Relaxed structures from a DFT study of interstitial Cu at the P core of the Lomer edge dislocation in GaP (F-43m)

They can include metastable forms and reference structures, such as a clean host or a free molecule. Learned potentials proposed many of the starting structures, and made any amorphous part.

The defect in the dipole's cell (CuGa280P280, charge +1), relaxed in r2SCAN:
561
Lattice="19.1433 -19.3605 -1.9294 19.1434 19.3605 1.9258 0 0 15.4207" pbc="T T T"
Ga 19.166 -17.31 -0.001
P 17.362 -15.876 0
P 21.181 -15.927 -0.001
Ga 19.657 -11.791 0.001
Ga 23.499 -11.818 0
Ga 15.901 -11.688 0.001
Ga 12.137 -11.515 0.001
P 25.492 -10.463 -0.001
P 17.818 -10.357 0.013
P 21.591 -10.4 0.006
P 10.203 -10.258 0
P 14.075 -10.269 0.006
Ga 8.286 -6.418 0.001
Ga 12.105 -6.417 0.006
Ga 15.834 -6.314 0.046
Ga 23.461 -6.215 0.004
Ga 27.382 -6.132 -0.001
Ga 31.322 -6.132 -0.002
P 10.198 -5.161 0.001
P 6.453 -5.027 0.001
P 13.938 -5.019 0
P 17.654 -4.82 0.039
P 21.481 -4.822 -0.001
P 25.357 -4.773 -0.001
P 33.344 -4.776 -0.002
P 29.35 -4.661 -0.002
Ga 8.987 -1.193 0
Ga 11.408 -1.188 0.001
Ga 5.319 -0.796 0.001
Ga 15.075 -0.773 0.004
Ga 1.465 -0.721 0.001
Ga 18.939 -0.702 0.001
Ga 22.827 -0.669 0
Ga 35.867 -0.677 -0.002
Ga 26.778 -0.579 -0.001
Ga 31.916 -0.582 -0.002
Ga 19.634 -6.227 0.052
P 18.784 -18.654 1.927
Ga 21.396 -14.563 1.927
Ga 17.579 -14.518 1.927
P 19.541 -13.15 1.93
P 23.404 -13.209 1.928
P 15.831 -13.005 1.93
Ga 10.198 -8.969 1.929
Ga 14.054 -8.976 1.934
Ga 17.82 -9.013 1.935
Ga 21.608 -9.009 1.933
Ga 25.489 -9.032 1.927
P 8.267 -7.707 1.928
P 12.134 -7.708 1.93
P 15.944 -7.643 1.945
P 19.687 -7.61 1.946
P 23.532 -7.618 1.929
P 27.417 -7.568 1.926
Ga 10.198 -3.882 1.93
Ga 6.57 -3.72 1.928
Ga 13.824 -3.715 1.935
Ga 21.287 -3.45 1.934
Ga 25.223 -3.375 1.928
Ga 33.477 -3.379 1.926
Ga 29.351 -3.229 1.926
P 8.443 -2.431 1.928
P 11.953 -2.428 1.928
P 4.912 -2.132 1.929
P 15.473 -2.118 1.932
P 19.288 -2.056 1.927
P 23.142 -2.032 1.927
P 35.554 -2.038 1.925
P 27.149 -1.931 1.926
P 31.547 -1.934 1.926
Ga 7.855 1.827 1.928
Ga 12.546 1.836 1.929
Ga 3.883 2.006 1.929
Ga 16.523 2.017 1.929
Ga 20.384 2.062 1.928
Ga 24.17 2.117 1.927
Ga 34.523 2.11 1.925
Ga 27.696 2.571 1.926
Ga 30.996 2.567 1.926
P 10.204 2.982 1.928
P 5.987 3.325 1.928
P 14.42 3.329 1.928
P 18.37 3.44 1.927
P 22.19 3.491 1.927
P 25.754 3.768 1.926
P 32.94 3.763 1.926
P 29.348 4.115 1.926
Ga 8.271 7.408 1.928
Ga 12.146 7.412 1.928
Ga 16.063 7.552 1.927
Ga 19.899 7.586 1.927
Ga 23.645 7.688 1.926
Ga 27.406 7.849 1.926
P 10.206 8.877 1.928
P 14.064 8.9 1.927
P 17.962 8.968 1.927
P 21.734 9.021 1.926
P 25.477 9.097 1.926
Ga 23.681 13.046 1.927
Ga 16.107 13.146 1.927
Ga 19.962 13.134 1.927
P 18.086 14.529 1.927
P 21.896 14.516 1.927
Ga 17.449 -3.43 1.989
Ga 19.166 -17.31 3.855
P 17.362 -15.876 3.855
P 21.181 -15.927 3.855
Ga 19.656 -11.782 3.856
Ga 23.495 -11.814 3.855
Ga 15.902 -11.68 3.856
Ga 12.138 -11.514 3.856
P 25.491 -10.463 3.854
P 21.592 -10.397 3.857
P 10.202 -10.259 3.856
P 14.072 -10.27 3.857
P 17.817 -10.348 3.859
Ga 8.287 -6.418 3.856
Ga 12.109 -6.417 3.858
Ga 15.86 -6.311 3.863
Ga 19.593 -6.22 3.862
Ga 23.452 -6.212 3.856
Ga 27.379 -6.131 3.854
Ga 31.322 -6.132 3.853
P 10.2 -5.162 3.856
P 6.454 -5.027 3.855
P 13.946 -5.027 3.857
P 17.65 -4.846 3.862
P 21.467 -4.83 3.856
P 25.353 -4.774 3.854
P 33.344 -4.776 3.853
P 29.349 -4.661 3.854
Ga 8.987 -1.193 3.856
Ga 11.408 -1.188 3.857
Ga 5.319 -0.796 3.856
Ga 15.074 -0.777 3.863
Ga 1.465 -0.721 3.856
Ga 18.94 -0.703 3.86
Ga 22.827 -0.668 3.856
Ga 35.867 -0.676 3.853
Ga 26.778 -0.578 3.854
Ga 31.916 -0.582 3.853
P 7.42 0.512 3.856
P 12.976 0.518 3.856
P 3.515 0.661 3.856
P 16.887 0.667 3.855
P 20.767 0.715 3.855
P 24.653 0.784 3.854
P 34.041 0.779 3.853
P 28.226 1.291 3.853
P 30.466 1.287 3.853
Ga 10.207 4.449 3.855
Ga 6.152 4.707 3.856
Ga 14.26 4.714 3.855
Ga 18.158 4.808 3.855
Ga 21.971 4.852 3.854
Ga 25.654 5.09 3.853
Ga 33.036 5.083 3.854
Ga 29.345 5.362 3.853
P 8.245 5.965 3.856
P 12.165 5.967 3.855
P 16.148 6.156 3.855
P 20.012 6.219 3.854
P 23.718 6.364 3.854
P 27.414 6.568 3.854
P 31.28 6.566 3.854
Ga 10.208 10.321 3.856
Ga 14.072 10.331 3.855
Ga 17.957 10.358 3.855
Ga 21.73 10.36 3.854
Ga 25.484 10.389 3.854
P 16.025 11.743 3.855
P 23.606 11.732 3.854
P 12.139 11.792 3.855
P 19.864 11.766 3.854
Ga 18.27 15.902 3.855
Ga 22.088 15.872 3.854
P 20.269 17.291 3.854
P 18.784 -18.654 5.782
Ga 21.396 -14.562 5.782
Ga 17.58 -14.517 5.782
P 23.404 -13.209 5.781
P 19.541 -13.148 5.782
P 15.832 -13.004 5.782
Ga 10.199 -8.969 5.783
Ga 14.059 -8.973 5.782
Ga 17.82 -9.003 5.782
Ga 21.6 -9.004 5.781
Ga 25.486 -9.031 5.781
P 8.267 -7.708 5.783
P 12.135 -7.709 5.782
P 15.942 -7.633 5.782
P 19.686 -7.597 5.782
P 23.529 -7.618 5.781
P 27.416 -7.568 5.781
Ga 10.2 -3.883 5.783
Ga 6.57 -3.72 5.783
Ga 13.828 -3.714 5.783
Ga 17.455 -3.473 5.781
Ga 21.282 -3.449 5.782
Ga 25.222 -3.374 5.781
Ga 33.477 -3.379 5.781
Ga 29.35 -3.229 5.781
P 8.444 -2.431 5.783
P 11.955 -2.429 5.783
P 4.913 -2.132 5.784
P 15.485 -2.126 5.782
P 19.279 -2.064 5.782
P 23.141 -2.034 5.782
P 35.554 -2.038 5.78
P 27.149 -1.931 5.781
P 31.547 -1.934 5.781
Ga 7.855 1.827 5.783
Ga 12.544 1.837 5.782
Ga 3.883 2.006 5.784
Ga 16.523 2.018 5.782
Ga 20.384 2.063 5.782
Ga 24.17 2.118 5.782
Ga 34.523 2.111 5.78
Ga 27.696 2.571 5.781
Ga 30.996 2.567 5.781
P 10.203 2.983 5.783
P 5.986 3.326 5.783
P 14.419 3.329 5.783
P 18.369 3.44 5.782
P 22.19 3.492 5.782
P 25.754 3.769 5.781
P 32.939 3.763 5.781
P 29.348 4.115 5.781
Ga 8.27 7.41 5.783
Ga 12.145 7.412 5.783
Ga 16.062 7.552 5.783
Ga 19.899 7.586 5.782
Ga 23.645 7.688 5.782
Ga 27.406 7.849 5.781
P 10.205 8.878 5.783
P 14.063 8.9 5.783
P 17.962 8.968 5.782
P 21.734 9.021 5.782
P 25.476 9.096 5.782
Ga 23.681 13.046 5.782
Ga 16.106 13.147 5.783
Ga 19.962 13.134 5.782
P 18.086 14.529 5.782
P 21.896 14.516 5.782
Ga 19.166 -17.31 7.709
P 17.362 -15.876 7.709
P 21.181 -15.927 7.708
Ga 19.656 -11.782 7.708
Ga 23.495 -11.814 7.708
Ga 15.902 -11.68 7.708
Ga 12.138 -11.514 7.709
P 25.491 -10.463 7.708
P 21.592 -10.397 7.706
P 10.202 -10.259 7.71
P 14.072 -10.27 7.707
P 17.817 -10.349 7.705
Ga 8.287 -6.418 7.71
Ga 12.109 -6.417 7.707
Ga 15.86 -6.311 7.702
Ga 19.593 -6.22 7.701
Ga 23.452 -6.212 7.706
Ga 27.379 -6.131 7.708
Ga 31.322 -6.132 7.708
P 10.2 -5.162 7.71
P 6.454 -5.027 7.71
P 13.946 -5.027 7.708
P 17.65 -4.846 7.701
P 21.467 -4.83 7.707
P 25.353 -4.774 7.708
P 33.344 -4.776 7.708
P 29.349 -4.661 7.708
Ga 8.987 -1.193 7.71
Ga 11.408 -1.188 7.709
Ga 5.319 -0.796 7.711
Ga 15.073 -0.777 7.701
Ga 1.465 -0.721 7.711
Ga 18.94 -0.703 7.704
Ga 22.827 -0.669 7.708
Ga 35.868 -0.677 7.708
Ga 26.778 -0.578 7.709
Ga 31.916 -0.582 7.708
P 7.42 0.512 7.71
P 12.976 0.518 7.708
P 3.515 0.661 7.711
P 16.887 0.667 7.709
P 20.768 0.715 7.709
P 24.653 0.784 7.709
P 34.041 0.779 7.708
P 28.226 1.291 7.709
P 30.466 1.287 7.709
Ga 10.206 4.449 7.71
Ga 6.151 4.708 7.711
Ga 14.26 4.714 7.71
Ga 18.158 4.808 7.71
Ga 21.971 4.852 7.71
Ga 25.654 5.09 7.709
Ga 33.036 5.084 7.708
Ga 29.345 5.361 7.709
P 8.245 5.965 7.711
P 12.164 5.967 7.71
P 16.148 6.156 7.71
P 20.012 6.218 7.71
P 23.718 6.363 7.709
P 27.414 6.567 7.709
P 31.279 6.564 7.708
Ga 10.207 10.322 7.71
Ga 14.072 10.331 7.71
Ga 17.957 10.358 7.71
Ga 21.73 10.36 7.709
Ga 25.484 10.389 7.709
P 16.025 11.743 7.71
P 23.606 11.732 7.709
P 12.138 11.792 7.71
P 19.864 11.766 7.71
Ga 18.27 15.902 7.71
Ga 22.088 15.872 7.71
P 20.269 17.291 7.71
P 18.784 -18.654 9.637
Ga 21.396 -14.563 9.636
Ga 17.579 -14.518 9.636
P 23.404 -13.209 9.635
P 19.541 -13.15 9.634
P 15.831 -13.005 9.635
Ga 10.198 -8.969 9.637
Ga 14.054 -8.976 9.63
Ga 17.82 -9.013 9.629
Ga 21.608 -9.009 9.63
Ga 25.489 -9.032 9.635
P 8.267 -7.707 9.638
P 12.134 -7.708 9.635
P 15.944 -7.643 9.62
P 19.687 -7.61 9.618
P 23.532 -7.618 9.634
P 27.417 -7.568 9.636
Ga 10.198 -3.883 9.636
Ga 6.57 -3.72 9.638
Ga 13.824 -3.715 9.63
Ga 21.287 -3.45 9.629
Ga 17.448 -3.429 9.573
Ga 25.223 -3.375 9.635
Ga 33.477 -3.379 9.636
Ga 29.351 -3.229 9.636
P 8.443 -2.431 9.637
P 11.953 -2.428 9.638
P 4.913 -2.132 9.639
P 15.472 -2.118 9.632
P 19.288 -2.056 9.637
P 23.143 -2.032 9.636
P 35.554 -2.038 9.636
P 27.149 -1.93 9.636
P 31.547 -1.934 9.636
Ga 7.855 1.827 9.638
Ga 12.546 1.836 9.636
Ga 3.883 2.006 9.639
Ga 16.523 2.017 9.635
Ga 20.384 2.062 9.636
Ga 24.17 2.117 9.637
Ga 34.523 2.111 9.635
Ga 27.696 2.571 9.636
Ga 30.996 2.567 9.636
P 10.204 2.982 9.638
P 5.987 3.325 9.638
P 14.42 3.329 9.637
P 18.37 3.44 9.637
P 22.19 3.491 9.637
P 25.754 3.768 9.637
P 32.939 3.763 9.635
P 29.348 4.115 9.637
Ga 8.27 7.41 9.638
Ga 12.145 7.412 9.638
Ga 16.063 7.552 9.637
Ga 19.899 7.586 9.637
Ga 23.645 7.688 9.637
Ga 27.406 7.849 9.636
P 10.206 8.877 9.638
P 14.063 8.9 9.638
P 17.962 8.968 9.638
P 21.734 9.021 9.637
P 25.476 9.096 9.637
Ga 23.681 13.046 9.637
Ga 16.106 13.147 9.638
Ga 19.962 13.134 9.637
P 18.086 14.529 9.637
P 21.896 14.516 9.637
Ga 15.834 -6.314 11.518
Ga 19.634 -6.227 11.512
P 17.655 -4.818 11.524
Ga 19.166 -17.31 11.565
P 17.362 -15.876 11.564
P 21.181 -15.927 11.564
Ga 19.657 -11.791 11.563
Ga 23.499 -11.818 11.563
Ga 15.901 -11.688 11.564
Ga 12.137 -11.515 11.564
P 25.492 -10.463 11.563
P 17.818 -10.357 11.551
P 21.591 -10.4 11.556
P 10.203 -10.258 11.565
P 14.075 -10.269 11.558
Ga 8.286 -6.418 11.565
Ga 12.105 -6.417 11.559
Ga 23.461 -6.215 11.559
Ga 27.382 -6.132 11.563
Ga 31.322 -6.132 11.564
P 10.198 -5.161 11.564
P 6.453 -5.027 11.566
P 13.939 -5.019 11.565
P 21.481 -4.822 11.564
P 25.357 -4.773 11.563
P 33.344 -4.776 11.564
P 29.35 -4.661 11.564
Ga 8.987 -1.193 11.565
Ga 11.408 -1.188 11.564
Ga 5.319 -0.796 11.566
Ga 15.075 -0.773 11.56
Ga 1.465 -0.721 11.566
Ga 18.939 -0.702 11.563
Ga 22.827 -0.669 11.563
Ga 35.867 -0.677 11.563
Ga 26.778 -0.579 11.564
Ga 31.916 -0.582 11.564
P 7.42 0.512 11.566
P 12.977 0.517 11.564
P 3.515 0.661 11.566
P 16.889 0.669 11.565
P 20.768 0.715 11.564
P 24.653 0.783 11.565
P 34.041 0.779 11.563
P 28.226 1.29 11.564
P 30.466 1.287 11.564
Ga 10.207 4.448 11.565
Ga 6.152 4.707 11.566
Ga 14.261 4.713 11.565
Ga 18.158 4.808 11.565
Ga 21.971 4.852 11.565
Ga 25.654 5.09 11.564
Ga 33.036 5.083 11.563
Ga 29.345 5.362 11.564
P 8.246 5.964 11.565
P 12.165 5.966 11.565
P 16.148 6.156 11.565
P 20.012 6.218 11.565
P 23.718 6.363 11.564
P 27.414 6.568 11.564
P 31.28 6.566 11.563
Ga 10.208 10.321 11.565
Ga 14.073 10.331 11.565
Ga 17.957 10.358 11.565
Ga 21.73 10.36 11.564
Ga 25.484 10.389 11.564
P 16.025 11.743 11.565
P 23.606 11.732 11.564
P 12.139 11.792 11.565
P 19.864 11.766 11.565
Ga 18.27 15.902 11.565
Ga 22.088 15.872 11.565
P 20.269 17.291 11.565
P 18.784 -18.654 13.492
Ga 21.397 -14.564 13.492
Ga 17.579 -14.52 13.492
P 19.54 -13.15 13.492
P 23.404 -13.209 13.492
P 15.832 -13.005 13.493
Ga 17.821 -9.059 13.493
Ga 10.193 -8.97 13.493
Ga 14.014 -9 13.492
Ga 21.649 -9.038 13.491
Ga 25.494 -9.035 13.491
P 8.265 -7.706 13.493
P 12.125 -7.698 13.493
P 15.927 -7.653 13.493
P 19.7 -7.614 13.492
P 23.539 -7.613 13.492
P 27.419 -7.568 13.491
Cu 17.785 -6.132 13.491
Ga 10.198 -3.884 13.493
Ga 6.569 -3.72 13.493
Ga 13.821 -3.714 13.493
Ga 21.287 -3.45 13.492
Ga 17.446 -3.415 13.492
Ga 25.224 -3.376 13.491
Ga 33.477 -3.379 13.491
Ga 29.351 -3.229 13.491
P 8.444 -2.431 13.493
P 11.951 -2.427 13.493
P 4.912 -2.132 13.494
P 15.467 -2.117 13.492
P 19.292 -2.056 13.492
P 23.142 -2.034 13.492
P 35.554 -2.038 13.491
P 27.149 -1.931 13.492
P 31.547 -1.934 13.491
Ga 7.855 1.827 13.493
Ga 12.547 1.836 13.493
Ga 3.883 2.006 13.494
Ga 16.523 2.018 13.492
Ga 20.384 2.062 13.492
Ga 24.17 2.117 13.492
Ga 34.523 2.11 13.49
Ga 27.696 2.571 13.492
Ga 30.996 2.567 13.491
P 10.205 2.982 13.493
P 5.987 3.326 13.493
P 14.42 3.329 13.493
P 18.37 3.44 13.493
P 22.19 3.491 13.492
P 25.754 3.768 13.492
P 32.94 3.763 13.491
P 29.348 4.115 13.492
Ga 8.271 7.408 13.493
Ga 12.146 7.412 13.493
Ga 16.063 7.552 13.493
Ga 19.899 7.586 13.492
Ga 23.645 7.688 13.492
Ga 27.406 7.849 13.491
P 10.206 8.877 13.493
P 14.064 8.9 13.493
P 17.962 8.968 13.493
P 21.734 9.021 13.492
P 25.477 9.096 13.492
Ga 23.681 13.046 13.492
Ga 16.107 13.146 13.493
Ga 19.962 13.134 13.492
P 18.086 14.529 13.493
P 21.896 14.516 13.492
P 7.42 0.512 15.421
P 12.977 0.517 15.421
P 3.515 0.661 15.422
P 16.889 0.669 15.42
P 20.768 0.715 15.42
P 24.653 0.783 15.42
P 34.041 0.779 15.418
P 28.226 1.29 15.419
P 30.466 1.287 15.419
Ga 10.207 4.448 15.421
Ga 6.152 4.707 15.421
Ga 14.261 4.713 15.421
Ga 18.158 4.808 15.42
Ga 21.971 4.852 15.42
Ga 25.654 5.09 15.419
Ga 33.036 5.082 15.419
Ga 29.346 5.362 15.419
P 8.246 5.964 15.421
P 12.165 5.966 15.421
P 16.148 6.156 15.421
P 20.012 6.218 15.42
P 23.718 6.363 15.419
P 27.415 6.568 15.419
P 31.281 6.566 15.419
Ga 10.209 10.32 15.421
Ga 14.073 10.331 15.421
Ga 17.957 10.358 15.42
Ga 21.73 10.36 15.42
Ga 25.482 10.389 15.419
P 16.025 11.743 15.42
P 23.606 11.732 15.419
P 12.139 11.792 15.421
P 19.864 11.766 15.42
Ga 18.27 15.902 15.42
Ga 22.088 15.872 15.42
P 20.269 17.291 15.42
